Computed values

r2SCAN on HSE06 geometries run on wurtzite GaN in P63mc, Ca–vacancy defect pair (Ca_Ga–V_N), charge +1, spin 1/2, about Cs symmetry, nucleus: Ca with 3 N at 2.21 to 2.25 Å, part of the defect, 3.21 Å from the atom with the most spin (remark: the isotropic part lacks core polarization) finished: isotropic hyperfine coupling constant a_iso of ⁴³Ca = -37.4 MHz, anisotropic ⁴³Ca hyperfine constant b (A∥ = a + 2b) = -5.28 MHz
r2SCAN on HSE06 geometries run on beta-Ga2O3 in C2/m, C on O's site next to Ca on Ga's site, charge 0, spin 1/2, on the O site with 3 Ga at a mean 1.91 Å and the Ga site with 6 O at a mean 2.00 Å, about C1 symmetry, nucleus: Ca with 5 O at 2.16 to 2.34 Å and 1 C at 2.58 Å, part of the defect, 2.58 Å from the atom with the most spin (remark: the isotropic part lacks core polarization) finished: isotropic hyperfine coupling constant a_iso of ⁴³Ca = -18.9 MHz, anisotropic ⁴³Ca hyperfine constant b (A∥ = a + 2b) = -2.64 MHz